Simulation summary

tetragonal UCuSb2 (P4/nmm)
functional: rMS-RPBEl
N(E) within ~0.2 eV of EF: 1.895 states/eV per atom
spin polarisation near the Fermi level: 85.81 %
maximum spin magnetic moment on a single atom: 2.247 μ_B

monoclinic V2Mo5(1 0 0) surface (C2/m), 9.6 Å film
functional: DFT (LDA)
N(E) within ~0.2 eV of EF: 0.934 states/eV per atom

La3RhAu (Cmcm)
functional: DFT (PBEsol)
N(E) within ~0.2 eV of EF: 0.917 states/eV per atom

monoclinic Hf2Mo2C3 (C2/m)
functional: hybrid DFT (HSE06)
N(E) within ~0.2 eV of EF: 0.334 states/eV per atom

tetragonal ZrTa2WC4(1 0 0) surface (I-4m2), 11.2 Å film
functional: DFT (r2SCAN)
N(E) within ~0.2 eV of EF: 0.300 states/eV per atom

rhombohedral SnGe3(10-10) surface (R-3), 9.0 Å film
functional: DFT (PBEsol)
remark: doubtful
N(E) within ~0.2 eV of EF: 0.300 states/eV per atom

V2Se3 (Cm)
functional: DFT (PBEsol)
N(E) within ~0.2 eV of EF: 0.665 states/eV per atom
G_VRH: 42.43 GPa
E_VRH: 106.8 GPa
Poisson's ratio (Voigt–Reuss–Hill average): 0.259
polycrystalline P-wave velocity: 4.543 km s⁻¹
polycrystalline transverse sound velocity: 2.592 km s⁻¹

trigonal tin ditelluride (SnTe2) (P-3m1), (0001) slab, 22.8 Å film
functional: DFT (LDA)
N(E) within ~0.2 eV of EF: 0.582 states/eV per atom

Au2Ag6Sb, (010)-oriented slab, about 13 Å thick (on the ordered crystal's own axes), with Mg for the outermost Ag
functional: hybrid DFT (HSE06)
N(E) within ~0.2 eV of EF: 0.313 states/eV per atom

orthorhombic YCo2AlC (Cmcm)
functional: DFT (r2SCAN)
N(E) within ~0.2 eV of EF: 0.513 states/eV per atom

SrMgZnGe2 (I-4m2), (100) surface, 8.8 Å film
functional: DFT (PBEsol)
N(E) within ~0.2 eV of EF: 0.359 states/eV per atom

tetragonal HfZr4Ag(1 1 0) surface (P4/mmm), 6.6 Å film
functional: HISS
N(E) within ~0.2 eV of EF: 1.042 states/eV per atom